DFT results

[rev-vdW-DF2//r2SCAN+rVV10] non-crystalline SiO2 with 4.1 surface OH groups per square nanometer, reaction O-H* + Si(OH)(OtBu)3 → O-Si(OH)(OtBu)2* + tBuOH (Si(OH)(OtBu)3 = tris(tert-butoxy)(hydroxy)silane), A = 1.45 nm² per cell (remark: r2SCAN+rVV10 missed its lab check on barriers; one patch of a glass that a learned potential made; the slab has a lower form): activation barrier (from the adsorbed state) = 1.37 eV, transition-state energy (relative to the separated reactants) = -0.08 eV
[ωB97M-V//r2SCAN+rVV10] mono-H-terminated Si(111), one H per top-layer Si, etch step (*Si)SiH2F + HCl(g) → *SiH + SiH2ClF(g) (HCl breaking the last Si-Si back bond), surface area of 1.15 nm² per cell (remark: r2SCAN+rVV10 missed its lab check on barriers): activation barrier (from the adsorbed state) = 1.44 eV, transition-state energy (relative to the separated reactants) = 1.22 eV, reverse barrier (from the adsorbed products) = 2.27 eV